Calculated properties

LaTi₇Ni₄ in I4̄m2, middle pair / DFT-r2SCAN / minimum distance between the two lanthanum atoms: 3.224 angstrom